DFT results

Within r2SCAN, half-Heusler TiPtGe in F-43m is found to have a mean surface energy of the equilibrium shape of 1.86 J/m², a share of the equilibrium shape on its main form of face of 77 %, a flatness of the equilibrium shape of 1, an elongation of the equilibrium shape of 1, a sphericity of the equilibrium shape of 0.92 and a formation energy of a 5 nm particle of -0.707 eV per atom.
Co11Ni2In in P4/nmm was studied in r2SCAN, where its mean surface energy of the equilibrium shape equals 1.15 J/m², its share of the equilibrium shape on its main form of face equals 64 % and its elongation of the equilibrium shape equals 1.
KTlLa4O4Te3 in Cmmm was studied in PBEsol, where its mean surface energy of the equilibrium shape equals 0.22 J/m², its share of the equilibrium shape on its main form of face equals 72 %, its flatness of the equilibrium shape equals 6.93, its elongation of the equilibrium shape equals 1.05 and its formation energy of a 5 nm particle equals -2.384 eV per atom.
monoclinic Tl₂ZnB₂O₅ in C2 was studied in r2SCAN, where its mean surface energy of the equilibrium shape equals 0.24 J/m² and its share of the equilibrium shape on its main form of face equals 61 %.
Within r2SCAN+rVV10, corundum-type In₂O₃ in R-3c is found to have a mean surface energy of the equilibrium shape of 1.63 J/m², a share of the equilibrium shape on its main form of face of 40 %, a flatness of the equilibrium shape of 1.06, an elongation of the equilibrium shape of 1, a sphericity of the equilibrium shape of 0.96 and a formation energy of a 5 nm particle of -1.731 eV per atom.
Within r2SCAN, monoclinic MnRhTe₄ in P2/m is found to have a mean surface energy of the equilibrium shape of 0.32 J/m², a share of the equilibrium shape on its main form of face of 35 %, a flatness of the equilibrium shape of 1.72, an elongation of the equilibrium shape of 1.14, a sphericity of the equilibrium shape of 0.86 and a formation energy of a 5 nm particle of -0.306 eV per atom.
Within r2SCAN+rVV10, tetragonal SrAl₂Si₄S₁₂ in P4/mcc is found to have a mean surface energy of the equilibrium shape of 0.37 J/m², a flatness of the equilibrium shape of 1, an elongation of the equilibrium shape of 2.94 and a formation energy of a 5 nm particle of -0.987 eV per atom.
Within r2SCAN, Mn4AlBi4 in I4/m is found to have a mean surface energy of the equilibrium shape of 0.38 J/m², a share of the equilibrium shape on its main form of face of 76 %, a flatness of the equilibrium shape of 1, an elongation of the equilibrium shape of 2.37, a sphericity of the equilibrium shape of 0.80 and a formation energy of a 5 nm particle of 0.075 eV per atom.
Within r2SCAN+U, cubic Mg₃V₂O₈ in P4₃32 is found to have a mean surface energy of the equilibrium shape of 1.02 J/m², a flatness of the equilibrium shape of 1, an elongation of the equilibrium shape of 1 and a formation energy of a 5 nm particle of -2.671 eV per atom.
Within r2SCAN+rVV10, cubic YBiS₃ in P2₁3 (remark: with most of the surface rearranged) is found to have a mean surface energy of the equilibrium shape of 0.67 J/m², a share of the equilibrium shape on its main form of face of 44 %, a flatness of the equilibrium shape of 1, an elongation of the equilibrium shape of 1, a sphericity of the equilibrium shape of 0.96 and a formation energy of a 5 nm particle of -1.231 eV per atom.
orthorhombic CsZnScS₃ in Cmcm was studied in r2SCAN+rVV10, where its mean surface energy of the equilibrium shape equals 0.52 J/m², its share of the equilibrium shape on its main form of face equals 45 %, its flatness of the equilibrium shape equals 1.05, its elongation of the equilibrium shape equals 1.25, its sphericity of the equilibrium shape equals 0.90 and its formation energy of a 5 nm particle equals -1.595 eV per atom.
rhombohedral CsHf₈Zr₄N₁₆ in R-3m was studied in PBEsol, where its mean surface energy of the equilibrium shape equals 0.41 J/m², its share of the equilibrium shape on its main form of face equals 80 %, its flatness of the equilibrium shape equals 8.2, its elongation of the equilibrium shape equals 1 and its sphericity of the equilibrium shape equals 0.48.
Within r2SCAN, BiGaO3 in I4/m is found to have a mean surface energy of the equilibrium shape of 0.62 J/m², a share of the equilibrium shape on its main form of face of 52 %, a flatness of the equilibrium shape of 1, an elongation of the equilibrium shape of 1.24, a sphericity of the equilibrium shape of 0.90 and a formation energy of a 5 nm particle of -1.593 eV per atom.
monoclinic ordered Sn₀.₅Ge₀.₅Te in P2₁/c was studied in r2SCAN+rVV10, where its mean surface energy of the equilibrium shape equals 0.33 J/m², its share of the equilibrium shape on its main form of face equals 28 %, its flatness of the equilibrium shape equals 1.29, its elongation of the equilibrium shape equals 1.38, its sphericity of the equilibrium shape equals 0.90 and its formation energy of a 5 nm particle equals -0.055 eV per atom.
Within r2SCAN+rVV10, trigonal CsTi₉Sb₆Te₆ in P-31m is found to have a mean surface energy of the equilibrium shape of 0.41 J/m², a share of the equilibrium shape on its main form of face of 60 %, a flatness of the equilibrium shape of 3.1, an elongation of the equilibrium shape of 1 and a formation energy of a 5 nm particle of -0.610 eV per atom.
rhombohedral Ti₅ON₃ in R3m was studied in r2SCAN, where its mean surface energy of the equilibrium shape equals 1.56 J/m², its share of the equilibrium shape on its main form of face equals 97 %, its flatness of the equilibrium shape equals 1, its elongation of the equilibrium shape equals 1, its sphericity of the equilibrium shape equals 0.81 and its formation energy of a 5 nm particle equals -1.790 eV per atom.
triclinic RbCaAl₃Si₅O₁₆ in P-1 was studied in r2SCAN+rVV10, where its mean surface energy of the equilibrium shape equals 0.73 J/m², its share of the equilibrium shape on its main form of face equals 55 %, its flatness of the equilibrium shape equals 2.5, its elongation of the equilibrium shape equals 1.23, its sphericity of the equilibrium shape equals 0.75 and its formation energy of a 5 nm particle equals -3.062 eV per atom.
Within r2SCAN+rVV10, rhombohedral Li₆Ba₂SrTe₆ in R-3 is found to have a mean surface energy of the equilibrium shape of 0.35 J/m², a share of the equilibrium shape on its main form of face of 81 %, a flatness of the equilibrium shape of 1.1, an elongation of the equilibrium shape of 1, a sphericity of the equilibrium shape of 0.84 and a formation energy of a 5 nm particle of -1.432 eV per atom.
Within r2SCAN+rVV10, CsHf10Te4 in P4/mmm is found to have a mean surface energy of the equilibrium shape of 0.65 J/m², a share of the equilibrium shape on its main form of face of 65 %, a flatness of the equilibrium shape of 3.75, an elongation of the equilibrium shape of 1, a sphericity of the equilibrium shape of 0.70 and a formation energy of a 5 nm particle of -0.335 eV per atom.
trigonal Hg₃Sc₇N₆ in P-3m1 was studied in r2SCAN, where its mean surface energy of the equilibrium shape equals 1.06 J/m², its share of the equilibrium shape on its main form of face equals 56 %, its flatness of the equilibrium shape equals 1.69, its elongation of the equilibrium shape equals 1, its sphericity of the equilibrium shape equals 0.81 and its formation energy of a 5 nm particle equals -1.550 eV per atom.
Within r2SCAN, SrNb3O6 in P6322 (remark: with most of the surface rearranged) is found to have a mean surface energy of the equilibrium shape of 1.27 J/m², a flatness of the equilibrium shape of 1.22, an elongation of the equilibrium shape of 1, a sphericity of the equilibrium shape of 0.94 and a formation energy of a 5 nm particle of -2.721 eV per atom.
Within r2SCAN, monoclinic RbV₃O₈ in P2₁/m is found to have a mean surface energy of the equilibrium shape of 0.30 J/m², a share of the equilibrium shape on its main form of face of 34 %, a flatness of the equilibrium shape of 1.94, an elongation of the equilibrium shape of 1.03, a sphericity of the equilibrium shape of 0.86 and a formation energy of a 5 nm particle of -2.493 eV per atom.
trigonal CsCo₂₀As₆ in P-3m1 was studied in r2SCAN, where its mean surface energy of the equilibrium shape equals 0.92 J/m², its share of the equilibrium shape on its main form of face equals 71 %, its flatness of the equilibrium shape equals 1, its elongation of the equilibrium shape equals 1.76, its sphericity of the equilibrium shape equals 0.87 and its formation energy of a 5 nm particle equals 0.080 eV per atom.
tetragonal YRuSi in P4/nmm was studied in r2SCAN, where its mean surface energy of the equilibrium shape equals 1.32 J/m², its share of the equilibrium shape on its main form of face equals 44 %, its flatness of the equilibrium shape equals 2.09, its elongation of the equilibrium shape equals 1, its sphericity of the equilibrium shape equals 0.85 and its formation energy of a 5 nm particle equals -0.662 eV per atom.
Experimentally, Ni (Fm-3m) has a mean surface energy of 2.28 J/m². Within r2SCAN, Ni in P63/mmc is found to have a mean surface energy of the equilibrium shape of 2.26 J/m², a share of the equilibrium shape on its main form of face of 36 %, a flatness of the equilibrium shape of 1, an elongation of the equilibrium shape of 1, a sphericity of the equilibrium shape of 0.94 and a formation energy of a 5 nm particle of 0.206 eV per atom.
Within r2SCAN, Zr3Zn3N in Fd-3m is found to have a mean surface energy of the equilibrium shape of 1.89 J/m², a flatness of the equilibrium shape of 1, an elongation of the equilibrium shape of 1, a sphericity of the equilibrium shape of 0.98 and a formation energy of a 5 nm particle of -0.621 eV per atom.
hexagonal SrFe₂Ni₃ in P6/mmm was studied in r2SCAN, where its mean surface energy of the equilibrium shape equals 1.60 J/m², its share of the equilibrium shape on its main form of face equals 34 %, its flatness of the equilibrium shape equals 1, its elongation of the equilibrium shape equals 1.17, its sphericity of the equilibrium shape equals 0.97 and its formation energy of a 5 nm particle equals 0.199 eV per atom.
Within PBEsol, monoclinic PbV₂O₆ in C2/m is found to have a mean surface energy of the equilibrium shape of 0.34 J/m², a share of the equilibrium shape on its main form of face of 40 %, a flatness of the equilibrium shape of 1.58, an elongation of the equilibrium shape of 1.04, a sphericity of the equilibrium shape of 0.86 and a formation energy of a 5 nm particle of -2.113 eV per atom.
tetragonal TlInP₂ in I-42d (face: (0 0 1)) was studied in r2SCAN+rVV10, where its mean surface energy of the equilibrium shape equals 0.70 J/m², its share of the equilibrium shape on its main form of face equals 38 %, its flatness of the equilibrium shape equals 1, its elongation of the equilibrium shape equals 1.09, its sphericity of the equilibrium shape equals 0.94 and its formation energy of a 5 nm particle equals 0.061 eV per atom.
AlTiNbO6 in I4 was studied in r2SCAN, where its mean surface energy of the equilibrium shape equals 0.60 J/m², its share of the equilibrium shape on its main form of face equals 72 %, its flatness of the equilibrium shape equals 1 and its formation energy of a 5 nm particle equals -2.988 eV per atom.
orthorhombic CoPt₃ in Cmmm was studied in r2SCAN, where its mean surface energy of the equilibrium shape equals 1.54 J/m², its share of the equilibrium shape on its main form of face equals 57 %, its flatness of the equilibrium shape equals 1.14, its elongation of the equilibrium shape equals 1.23, its sphericity of the equilibrium shape equals 0.88 and its formation energy of a 5 nm particle equals 0.126 eV per atom.
Ba3NiNb2O9 in P-3m1 was studied in r2SCAN, where its mean surface energy of the equilibrium shape equals 1.04 J/m², its share of the equilibrium shape on its main form of face equals 49 %, its flatness of the equilibrium shape equals 1.18, its elongation of the equilibrium shape equals 1, its sphericity of the equilibrium shape equals 0.95 and its formation energy of a 5 nm particle equals -2.851 eV per atom.